Simulation summary

crystal, space group, functional, net spin moment [μB/atom]
Pu3BrCl7, P3m1, r2SCAN+rVV10, 1.5
ZrTiSn, P4/nmm, r²SCAN, 0.4
trigonal Rb3Hg2F9, "P-3m1, trigonal", r²SCAN, 0.0
tetragonal LiCoGaF6, "P42nm, tetragonal", r2SCAN+U, 0.0